Computed values

| compound | symmetry | system | functional | remark | result |
|---|---|---|---|---|---|
| monoclinic hafnia | #14 | Lu<sub>Hf</sub>–In<sub>Hf</sub>, charge -1, spin 1/2, about C1 symmetry, nucleus: Hf with 7 O at 2.05 to 2.21 Å, 2.1 Å from the atom with the most spin | PBEsol on HSE06 geometries | this charge is never the stable one | net spin on the atom (in its Voronoi cell) -0.012 electrons |
| 4H-silicon carbide | - | Ti<sub>Si</sub>–F<sub>C</sub>, 4H polytype, charge 0, spin 1/2, on the hexagonal site of Si and the quasi-cubic site of C, about Cs symmetry, nucleus: Ti with 3 C at 1.99 to 2.08 Å and 1 F at 2.02 Å, part of the defect and with the most spin | hybrid DFT (HSE06) | - | net spin on the atom (in its Voronoi cell) 0.549 electrons; net s spin on the atom (in its PAW sphere) 0.006 electrons; net p spin on the atom (in its PAW sphere) 0.025 electrons; net d spin on the atom (in its PAW sphere) 0.442 electrons |